Computed values

Q: What does PET-OMat-S+D3(BJ) (machine-learned potential) give for LaAsO4 (I41/amd) (at 16 GPa)?
A: The lowest Γ-point phonon frequency excluding acoustic modes (imaginary reported as negative) is -104.7 cm^-1.

Task: estimate the GFN1-xTB (tight binding) result for a 2D slab of W3S4Se2 (+1.2% in-plane biaxial strain).
Answer: electron effective mass m* 0.40 m0